Simulation summary

zinc-blende SiGe (F4̄3m) was studied in LDA, where its E − E(I4̄m2) equals -279.8 meV per atom.